Task: estimate the PBE0-D3(BJ)//ωB97X-D3(BJ) result for the protonolysis reaction AlCl3 + (CH3)3CNH2 → Al((CH3)3CNH)Cl2 + HCl in the gas phase.
Answer: reaction enthalpy at 298 K 53.8 kJ/mol

Q: What does PBE0-D3(BJ)//ωB97X-D3(BJ) give for the gas-phase oxidative addition Ru(C2H5)Cp(CO) + NH3 → RuH(C2H5)(NH2)Cp(CO) (remark: the same calculation in ωB97M-V missed its lab check on transition metals' reaction enthalpies)?
A: The reaction enthalpy at 298 K is 75.7 kJ/mol.

Task: estimate the PW6B95-D3(BJ)//ωB97X-D3(BJ) result for the gas-phase ligand exchange Cu(acac)2 + SiH3N(CH3)2 → Cu(N(CH3)2)(acac) + SiH3OC(CH3)(CHC(CH3)(O)) (acac: acetylacetonate) (remark: not checked against measurements).
Answer: reaction enthalpy at 298 K 90.2 kJ/mol

Q: What does ωB97M-V//ωB97X-D3(BJ) give for the gas-phase reaction MoCp2 + SiH3OH → MoH(OSiH3)Cp2 (second reactant: a molecular model of a lone silanol, in its smallest model; surface modeled: silica) (remark: not checked against measurements)?
A: The reaction enthalpy at 298 K is -99.5 kJ/mol, the Gibbs energy of reaction at 100 °C and 1 bar is -23.1 kJ/mol, the Gibbs energy of reaction at 200 °C and 1 bar is -2.8 kJ/mol, the Gibbs energy of reaction at 300 °C and 1 bar is 17.3 kJ/mol and the Gibbs energy of reaction at 400 °C and 1 bar is 37.3 kJ/mol.

Q: What does r2SCAN-D4//PBE0-D3(BJ) give for the gas-phase reaction ZnMe2 + NH3 → ZnMe(NH2) + CH4 (remark: not checked against measurements)?
A: The reaction enthalpy at 298 K is -39.0 kJ/mol.

Q: What does CCSD(T)//PBE0-D3(BJ) give for the gas-phase reaction SiBr2(CH3)2 → SiBr(CH2)(CH3) + HBr (remark: not checked against measurements)?
A: The reaction enthalpy at 298 K is 319.9 kJ/mol.

Task: estimate the PW6B95-D3(BJ)//ωB97X-D3(BJ) result for the metathesis reaction SiHCl3 + AlCl3 → SiCl4 + AlHCl2 in the gas phase (remark: not checked against measurements).
Answer: reaction enthalpy at 298 K 58.1 kJ/mol

Q: What does ωB97M-V//PBE0-D3(BJ) give for the gas-phase reaction Ba(NMe2)2 → BaH(NMe2) + MeN=CH2 (remark: not checked against measurements)?
A: The reaction enthalpy at 298 K is 166.3 kJ/mol, the Gibbs energy of reaction at 298 K and 1 bar is 116 kJ/mol, the Gibbs energy of reaction at 500 K and 1 bar is 78 kJ/mol and the Gibbs energy of reaction at 700 K and 1 bar is 41 kJ/mol.

Task: estimate the r2SCAN-D4//ωB97X-D3(BJ) result for the vapor-phase oxidative addition (OA) step RhCl(PF3)2 + SiH2Cl2 → Rh(SiH2Cl)Cl2(PF3)2 (remark: the same calculation in ωB97M-V missed its lab check on transition metals' reaction enthalpies; a species has a lower, rearranged form).
Answer: reaction enthalpy at 298 K -59.3 kJ/mol

Task: estimate the PW6B95-D3(BJ)//ωB97X-D3(BJ) result for the metathesis reaction ZrF4 + AlH(CH3)2 → ZrHF3 + Al(CH3)2F in the gas phase (remark: not checked against measurements).
Answer: reaction enthalpy at 298 K 23.7 kJ/mol

Q: What does CCSD(T)//PBE0-D3(BJ) give for the gas-phase reaction RuF3 + H2 → RuHF2 + HF (remark: not checked against measurements)?
A: The reaction enthalpy at 298 K is -65.6 kJ/mol.

Task: estimate the ωB97M-V//PBE0-D3(BJ) result for the gas-phase reaction CH3CH(CH3)NH2 → CH3CHCH3 + NH2 (remark: not checked against measurements).
Answer: reaction enthalpy at 298 K 357.5 kJ/mol

Q: What does ωB97M-V//PBE0-D3(BJ) give for the gas-phase reaction MoO2F → MoO2 + F?
A: The reaction enthalpy at 298 K is 568.4 kJ/mol.

Q: What does CCSD(T)//ωB97X-D3(BJ) give for the gas-phase abstraction WCl5 + CH3 → WCl4 + CH3Cl (remark: the same calculation in ωB97M-V missed its lab check on transition metals' reaction enthalpies; strong spin-orbit coupling is left out)?
A: The reaction enthalpy at 298 K is -87.2 kJ/mol.

Q: What does PBE0-D3(BJ) give for the gas-phase reaction Hf(MeCp)2Me(OMe) + HF → Hf(MeCp)MeF(OMe) + MeCpH (remark: not checked against measurements)?
A: The reaction enthalpy at 298 K is -43.5 kJ/mol and the reaction entropy at 298 K and 1 bar is 70 J/(mol K).

Task: estimate the ωB97M-V//PBE0-D3(BJ) result for the gas-phase reaction GeCl4 + H2O → GeCl3(OH) + HCl (remark: not checked against measurements).
Answer: reaction enthalpy at 298 K 24.7 kJ/mol, Gibbs energy of reaction at 298 K and 1 bar 19 kJ/mol, Gibbs energy of reaction at 500 K and 1 bar 14 kJ/mol and Gibbs energy of reaction at 700 K and 1 bar 10 kJ/mol

Task: estimate the PBE0-D3(BJ) result for the gas-phase reaction Y(iPr-fmd)3 + NH3 → Y(NH2)(iPr-fmd)2 + HiPr-fmd (iPr-fmd: N,N'-diisopropylformamidinato) (remark: not checked against measurements).
Answer: reaction enthalpy at 298 K 120.8 kJ/mol and reaction entropy at 298 K and 1 bar 94 J/(mol K)

Task: estimate the r2SCAN+rVV10//PBE0-D3(BJ) result for the gas-phase reaction Si(CH3)3(OC(CF3)(CHC(CF3)(O))) → Si(CH3)3(OH) + CF3CCC(CF3)O (remark: not checked against measurements).
Answer: reaction enthalpy at 298 K 203.7 kJ/mol

Q: What does CCSD(T)//PBE0-D3(BJ) give for the gas-phase reaction CH2C(OH)CHCO → CH2CCCO + H2O (remark: not checked against measurements)?
A: The reaction enthalpy at 298 K is 138.9 kJ/mol.

Q: What does PBE0-D3(BJ) give for the gas-phase reaction CH3CH(CH3)CH(CH3)CH3 → CH3C(CH3)C(CH3)CH3 + H2 (remark: not checked against measurements)?
A: The reaction enthalpy at 298 K is 119.9 kJ/mol and the reaction entropy at 298 K and 1 bar is 131 J/(mol K).

Q: What does r2SCAN+rVV10//PBE0-D3(BJ) give for the gas-phase reaction Al(dmap)(CH3)2 → Al(dmap) + C2H6 (dmap: 1-dimethylamino-2-propoxide) (remark: not checked against measurements)?
A: The reaction enthalpy at 298 K is 185.1 kJ/mol.

Task: estimate the r2SCAN-D4//PBE0-D3(BJ) result for the gas-phase reaction Rh(thd)3 + NH3 → Rh(NH2)(thd)2 + Hthd (thd: 2,2,6,6-tetramethyl-3,5-heptanedionato) (remark: not checked against measurements).
Answer: reaction enthalpy at 298 K 164.2 kJ/mol

Task: estimate the RPBE//PBE0-D3(BJ) result for the gas-phase reaction CH3N(CH3)CHCHN(CH3)CH3 → 2 CH3N(CH)CH3 (remark: not checked against measurements).
Answer: reaction enthalpy at 298 K 326.8 kJ/mol

Q: What does ωB97M-V//PBE0-D3(BJ) give for the gas-phase reaction Co(EtCp)2 + NH3 → Co(EtCp)(NH2) + EtCpH (remark: not checked against measurements; a ground state's spin is unsure)?
A: The reaction enthalpy at 298 K is 125.3 kJ/mol, the Gibbs energy of reaction at 298 K and 1 bar is 103 kJ/mol, the Gibbs energy of reaction at 500 K and 1 bar is 88 kJ/mol and the Gibbs energy of reaction at 700 K and 1 bar is 73 kJ/mol.

Task: estimate the ωB97M-V//ωB97X-D3(BJ) result for the gas-phase ligand exchange Al(CH3)2Cl + AlCl3 → Al(CH3)Cl2 + Al(CH3)Cl2 (remark: not checked against measurements).
Answer: reaction enthalpy at 298 K -18.6 kJ/mol, Gibbs energy of reaction at 100 °C and 1 bar -22.6 kJ/mol, Gibbs energy of reaction at 200 °C and 1 bar -23.6 kJ/mol, Gibbs energy of reaction at 300 °C and 1 bar -24.7 kJ/mol and Gibbs energy of reaction at 400 °C and 1 bar -25.7 kJ/mol

Task: estimate the r2SCAN+rVV10//PBE0-D3(BJ) result for the gas-phase reaction Co(EtCp)2 → Co(EtCp) + EtCp (remark: not checked against measurements; a ground state's spin is unsure).
Answer: reaction enthalpy at 298 K 395.9 kJ/mol

Task: estimate the CCSD(T)//ωB97X-D3(BJ) result for the gas-phase ligand exchange SnCl4 + AlH(CH3)2 → SnHCl3 + Al(CH3)2Cl (remark: not checked against measurements).
Answer: reaction enthalpy at 298 K -101.7 kJ/mol

Q: What does r2SCAN+rVV10//PBE0-D3(BJ) give for the gas-phase reaction Hdmap → CH3CHCHN(CH3)CH3 + H2O (Hdmap: 1-dimethylamino-2-propanol) (remark: not checked against measurements)?
A: The reaction enthalpy at 298 K is 42.2 kJ/mol.

Task: estimate the PBE0-D3(BJ) result for the gas-phase reaction WOCl4 + HF → WOFCl3 + HCl.
Answer: reaction enthalpy at 298 K -14.5 kJ/mol and reaction entropy at 298 K and 1 bar 14 J/(mol K)

Task: estimate the ωB97M-V//ωB97X-D3(BJ) result for In(CH3)3 + OH → In(CH2)(CH3)2 + H2O (abstraction, gas phase).
Answer: reaction enthalpy at 298 K -70.8 kJ/mol, Gibbs energy of reaction at 100 °C and 1 bar -75.2 kJ/mol, Gibbs energy of reaction at 200 °C and 1 bar -76.9 kJ/mol, Gibbs energy of reaction at 300 °C and 1 bar -78.6 kJ/mol and Gibbs energy of reaction at 400 °C and 1 bar -80.5 kJ/mol

Q: What does r2SCAN-D4//ωB97X-D3(BJ) give for the gas-phase reaction Al(CH3CH(CH3)O)(CH3)2 + Si(OOH)(OSiH3)3 → Al(OOSi(OSiH3)3)(CH3)2 + CH3CH(CH3)OH (second reactant: a molecular model of a hydroperoxide; surface modeled: silica) (remark: not checked against measurements; the new group bends back onto the metal, which a surface may not allow)?
A: The reaction enthalpy at 298 K is -47.3 kJ/mol.

Q: What does r2SCAN-D4//ωB97X-D3(BJ) give for the metathesis reaction TiBr4 + AlH3 → TiHBr3 + AlH2Br in the gas phase (remark: not checked against measurements)?
A: The reaction enthalpy at 298 K is 23.4 kJ/mol.